Compound & Space group & Case & Method & Remark & Result \\
\hline
wurtzite Al$_{0.67}$Sc$_{0.33}$N(0001) thin-film capacitor with its top and bottom Ir(111) electrodes shorted together & - & 8 cation planes thick, ordered alloy with zigzag chains of the rarer cation, fcc Ir strained to fit the film, abrupt single-domain model, polarized from bottom to top, with one N vacancy in the outermost layer at the top interface, one per 55 Å², neutral cell, planes counted from the interface that the polarization points away from & r2SCAN+rVV10 & not checked against measurements & layer-resolved density of states at E$_F$ for cation layer 7 0.0098 per eV per cation; layer-resolved density of states at E$_F$ for cation layer 8 0.041 per eV per cation \\
zinc-blende Si$_{0.5}$Ge$_{0.5}$ & - & germanium divacancy (V$_{Ge}$–V$_{Ge}$), ordered-alloy cell, N↑ − N↓ equivalent to 0 μB with defect charge 0 and 1 μB with defect charge -1 & HSE06 + one-dimensional multiphonon theory & the same atoms are lower as another defect; the spin is unsure; may be a broken-symmetry spin state; from an extrapolated curve; other routes probably dominate; such values missed their lab check badly, and real capture can be far faster & σ$_p$ (direct multiphonon, 300 K, q = -1) 3.8e-15 cm²; σ$_p$ (direct multiphonon, 150 K, q = -1) 6e-16 cm²; σ$_p$ (direct multiphonon, 450 K, q = -1) 1.1e-14 cm²; hole capture coefficient C$_p$ at 300 K by direct multiphonon capture, initial charge state -1 6.6e-08 cm³/s; thermal activation energy of σ$_p$ near 300 K, hole capture by the defect in charge state -1 0.07 eV \\
ruthenium metal & #194 & randomly distributed Ag_Ru substitutional defects, defect-to-lattice-site ratio 6.2:100, frozen ions, orientationally averaged & LDA + Kubo-Greenwood on PBEsol geometries & - & residual electrical resistivity 24.7 μΩ-cm; residual resistivity per unit defect concentration 4.0 μΩ cm per % of sites \\
HfSiO4 & I41/amd & Ge on Hf's site, charge +1, spin 1/2, about C1 symmetry, nucleus: O with 1 Si at 1.57 Å and 1 Hf at 2.08 Å, 2.56 Å from the atom with the most spin & HSE06 hybrid DFT & the sign means little, as η is near 1 & ¹⁷O NQCC -3.19 MHz; EFG asymmetry (V$_{xx}$ − V$_{yy}$)/V$_{zz}$ 0.96 \\
cubic scandium(III) oxide & #206 & lanthanum hopping between interstitial positions, path: the lowest for long-range travel, charge +3 & r2SCAN meta-GGA & a rival form or path lies close; not checked against measurements & volume of migration, defined as +∂E$_m$/∂p 7.0 Å^3; strain derivative of the migration barrier for biaxial strain in the (001) plane (tensile positive), minimum over orientations -166 meV/%; dE_m/dε for in-plane biaxial strain, (001) plane (ε > 0 in tension, max. over orientations) -45 meV/%; (∂E$_m$/∂ε)_min over orientations, uniaxial stress along [110], tension positive -80 meV/%; max. dE_m/dε over orientations (uniaxial stress ∥ [110], tensile ε > 0) 20 meV/% \\
SiC & P63mc & Cr on Si's site at the Si core of the basal 90° Shockley partial, 4H polytype, Burgers vector 1/3⟨1-100⟩, line along ⟨11-20⟩, glide plane (0001), core structure: glide set, with the single-period reconstruction, one defect per 12.3 Å of line & r2SCAN meta-GGA & not checked against measurements & charge transition level ε(+1/0) at the dislocation core, relative to the bulk VBM 0.87 eV; charge transition level ε(0/-1) at the dislocation core, relative to the bulk VBM 1.53 eV; 0/-1 charge-state transition energy in the bulk crystal, away from the dislocation, referenced to the bulk valence band edge 2.19 eV \\
iridium monosilicide & #62 & gallium incorporated on the iridium sublattice (Ga$_{Ir}$), rich limits from the elemental reference phases or the onset of spontaneous vacancy formation, neglecting secondary compound phases & r2SCAN meta-GGA & not checked against measurements & dissolution energy of Ga from bulk Ga (Ir-rich) 1.18 eV; dissolution energy of Ga from bulk Ga (Si-rich) -0.28 eV \\
amorphous multicomponent oxide with In, Ga and Zn cations in a mole ratio of 3:1:2 & - & O atom (bonded to 1 Ga and 3 Zn; 3.49 Å from the defect) at interstitial H (charge -1; as a hydroxyl; nearest metals Ga at 2.3 Å, Zn at 2.5 Å, In at 2.6 Å, In at 2.8 Å and Zn at 2.8 Å) & LAK on r2SCAN geometries & such values missed their lab check; a learned potential made the glass; it may ionize in a larger cell; metals trap two of the electrons, and in HSE06 such forms are almost never as stable as charge +1 & ¹⁷O quadrupole coupling constant (C_Q) -3.10 MHz \\
oxygen vacancy (V_O) close to the interface of indium-terminated InP(001) with Al$_2$O$_3$ & - & 3.3 Å into the amorphous Al2O3 from interface 2, the lower cation-terminated (001) face of InP against Al2O3, at a site bonded to 3 Al & HSE06 hybrid DFT & one site in one model; shallow levels aren't counted; a nearby site is lower; a lower state of another sort isn't counted; includes a wider rearrangement of the stack; a lower structure may be missing & thermodynamically stable charge state for all Fermi levels in the InP gap 2 e \\
OsAl & #221 & beryllium diffusing by the vacancy mechanism, replacing osmium, with an osmium-site vacancy as its partner & r2SCAN meta-GGA & - & QTAIM charge of Be in the ground-state configuration 0.76 e; m_Be, lowest-energy state 0 Bohr magnetons; ground-state relaxation volume -2.4 Å^3; closest Be-Al contact in the lowest-energy structure 2.52 angstrom; closest Be-Os contact in the lowest-energy structure 2.72 angstrom \\
one adsorbed Zn atom on an W(100) substrate & - & - & transition-state theory on r2SCAN+rVV10 & this method missed its lab check on barriers; the slab's magnetism may be an artefact & surface-diffusion hop rate per path, second-lowest-barrier direction, 25 °C 0.0043 s⁻¹; surface-diffusion hop rate per path, second-lowest-barrier direction, 100 °C 4.9 s⁻¹; surface-diffusion hop rate per path, second-lowest-barrier direction, 250 °C 15000 s⁻¹; surface-diffusion hop rate per path, second-lowest-barrier direction, 400 °C 1.3e+06 s⁻¹ \\
scandium trialuminide & #221 & nitrogen–vacancy complex (N$_{i}$–V$_{Al}$) & r2SCAN meta-GGA & not checked against measurements & E$_f$ − E$_f$,min for N sites, Al-rich limit bounded by zero native defect formation energy 1.20 eV; E$_f$ − E$_f$,min for N sites, Sc-rich limit bounded by zero native defect formation energy 0.10 eV; ΔE$_f$ relative to the most stable N site (midpoint chemical potentials) 0.54 eV \\